Simulation summary

With r²SCAN, we obtain for an O atom (bonded to 3 In; to 4 In without the defect; 2.38 Å from the defect) at an O vacancy (charge +2; the missing O was bonded to 4 In; nearest metals In at 2.1 Å, In at 2.4 Å, In at 2.6 Å, In at 3.1 Å and In at 3.1 Å) in amorphous In-Zn-O with In:Zn = 5:1 (remark: such values missed their lab check; a learned potential made the glass) an electric quadrupole coupling constant C_Q of the O-17 nucleus of 5.63 MHz and a quadrupole asymmetry parameter η of 0.13. With optB88-vdW//rev-vdW-DF2, we obtain for the reaction CH* → C* + H* on Ni-terminated δ-Ni2Si(100) (axes b < a < c) precovered with 13.4 Si per nm² (slab area 1.05 × 10⁻¹⁴ cm² per cell) (remark: the same calculation in rev-vdW-DF2 missed its lab check on clean surfaces' barriers; the surface itself rearranges) an E_TS − E(separately adsorbed products) of 1.37 eV.